DFT results

ωB97M(2) with measured sublimation enthalpies gives the reaction Mo(CH2CHCH2)Cp(CO)2(g) → Mo(s) + CH2CCH2(g) + 5/2 C2H2(g) + 2 CO(g) + 1/2 H2(g) (remark: the same calculation in ωB97M-V missed its lab check) a reaction enthalpy at 298 K of 7.58 eV. CCSD(T) with measured sublimation enthalpies predicts that the reaction Ru(CH2CHCH2)2(cod)(g) + 28 H2O(g) → Ru(s) + 14 CO2(g) + 39 H2(g) (cod: 1,5-cyclooctadiene) has a reaction enthalpy at 298 K of 11.82 eV. ωB97M(2) with measured sublimation enthalpies predicts that the conversion of gaseous RhH(PF3)4 + 1/4 CH3CH2OH into solid rhodium and the gaseous by-products 4 PF3 + 1/2 CH4 + 1/4 H2O (remark: the same calculation in ωB97M-V missed its lab check) has a reaction enthalpy at 298 K of 1.71 eV. ωB97M(2) with measured sublimation enthalpies gives the reaction Ir(EtCp)(CO)2(g) → Ir(s) + cyclo[C(CHCH3)CHCHCHCH](g) + 2 CO(g) + 1/2 H2(g) (remark: the same calculation in ωB97M-V missed its lab check) a reaction enthalpy at 298 K of 2.76 eV.